r²SCAN run on MgIr₈ intermetallic [I4/mmm] finished: DOS at the Fermi level (SOC included) = 0.74 per eV per atom, cohesion energy calculated with SO coupling = 5.92 eV per atom
r²SCAN run on ScHf₄In intermetallic [Cmmm] finished: DOS at the Fermi level (SOC included) = 0.86 per eV per atom
r2SCAN+rVV10 run on RaLaBr₄ (radium lanthanum bromide) [C2/c] finished: DOS at the Fermi level (SOC included) = 0.09 per eV per atom
r2SCAN+rVV10 run on Sr₂Ge₂Bi [P4/mbm] finished: DOS at the Fermi level (SOC included) = 0.24 per eV per atom
r²SCAN run on MgTiAu₄ intermetallic [P4/mmm] finished: DOS at the Fermi level (SOC included) = 0.40 per eV per atom
r²SCAN run on CaAu6Zn3 [P1] finished: DOS at the Fermi level (SOC included) = 0.35 per eV per atom
r²SCAN run on ordered Hf₀.₂₅Zr₀.₇₅Pd [Pm] finished: DOS at the Fermi level (SOC included) = 0.74 per eV per atom
r²SCAN run on Y₇Pt₅In₆Ge₃ (yttrium platinum indium germanide) [P6̄] finished: DOS at the Fermi level (SOC included) = 0.31 per eV per atom
r²SCAN run on Ta₂GaB (tantalum gallium boride) [P6₃/mmc] finished: DOS at the Fermi level (SOC included) = 0.22 per eV per atom
r²SCAN run on LaIrCu₄ intermetallic [Cmmm] finished: DOS at the Fermi level (SOC included) = 0.31 per eV per atom, cohesion energy calculated with SO coupling = 4.60 eV per atom
r²SCAN run on YIrSn intermetallic [P6̄2m] finished: DOS at the Fermi level (SOC included) = 0.64 per eV per atom
r²SCAN run on Y₂W₄Ni₃C₃ (yttrium tungsten nickel carbide) [C2/c] finished: DOS at the Fermi level (SOC included) = 0.59 per eV per atom, cohesion energy calculated with SO coupling = 6.45 eV per atom